First-principles data

LaCoSb₂ (space group P4/nmm) by r2SCAN+rVV10 => largest atomic moment 1.43 μB, magnetisation 0.00 T, size of the spin polarisation at Fermi level 0.0 %, lead of parallel spins over the best other order -21.3 meV per magnetic atom